Simulation summary

V₂CaO₆ in C2/m, +1% uniaxial strain along [001] by HSE06 hybrid DFT → computed electronic band gap 4.51 eV
PdAlSrGe₂ in I4̄m2 by WC → computed electronic band gap 0.00 eV